DFT results

formula, symmetry, theory, E_form [eV per atom]
InGaAlSb3, Imm2, PET-MAD-S 1.6 (machine-learned potential), -0.2
GaBP2, No. 160, rSCAN, -0.2